We ran r²SCAN on SrPd4In8 (I4/mmm) and found that its worst-axis resistivity scaling figure of merit ρ0 × λ is 21.1 ×10⁻¹⁶ Ω m².

We ran r²SCAN on Cu2AuSn4 (R-3m) and found that its worst-axis resistivity scaling figure of merit ρ0 × λ is 13.1 ×10⁻¹⁶ Ω m².

We ran r²SCAN on NbV2Mo (P4/mmm) and found that its worst-axis resistivity scaling figure of merit ρ0 × λ is 10.2 ×10⁻¹⁶ Ω m².

We ran r²SCAN on HfTiGe2Sb2 (P4mm) and found that its worst-axis resistivity scaling figure of merit ρ0 × λ is 49.6 ×10⁻¹⁶ Ω m².

When Mg2InSn2 (Cmmm) is calculated with r²SCAN, the worst-axis resistivity scaling figure of merit ρ0 × λ is 11.8 ×10⁻¹⁶ Ω m².

We ran r²SCAN on TaRh6Ga5 (Cmmm) and found that its worst-axis resistivity scaling figure of merit ρ0 × λ is 50.8 ×10⁻¹⁶ Ω m².

We ran r²SCAN on Hf4Mn3Ni (P2/m) and found that its worst-axis resistivity scaling figure of merit ρ0 × λ is 38.3 ×10⁻¹⁶ Ω m².

We ran r²SCAN on RhSnAs (P21/c) and found that its worst-axis resistivity scaling figure of merit ρ0 × λ is 31.2 ×10⁻¹⁶ Ω m².

We ran r²SCAN on Cr4ZnGaC2 (P-6m2) and found that its worst-axis resistivity scaling figure of merit ρ0 × λ is 121 ×10⁻¹⁶ Ω m² and its spin polarization of the current is -9 %.

When BaMgAg2Ga (Imm2) is calculated with r²SCAN, the worst-axis resistivity scaling figure of merit ρ0 × λ is 24.6 ×10⁻¹⁶ Ω m².

When La4As2SeS (Imma) is calculated with r2SCAN+rVV10, the worst-axis resistivity scaling figure of merit ρ0 × λ is 23.0 ×10⁻¹⁶ Ω m².

When Nb3Ir2In3 (P-62m) is calculated with r²SCAN, the worst-axis resistivity scaling figure of merit ρ0 × λ is 26.8 ×10⁻¹⁶ Ω m².

When Y2Sc5 (C2/m) is calculated with r²SCAN, the worst-axis resistivity scaling figure of merit ρ0 × λ is 45.1 ×10⁻¹⁶ Ω m².

We ran r²SCAN on CrPdPt6 (P4/mmm) and found that its worst-axis resistivity scaling figure of merit ρ0 × λ is 9.12 ×10⁻¹⁶ Ω m².

When CaBi (C2/m) is calculated with r2SCAN+rVV10, the worst-axis resistivity scaling figure of merit ρ0 × λ is 121 ×10⁻¹⁶ Ω m².

When HfZr3Bi2As2 (P3m1) is calculated with r²SCAN, the worst-axis resistivity scaling figure of merit ρ0 × λ is 57.5 ×10⁻¹⁶ Ω m².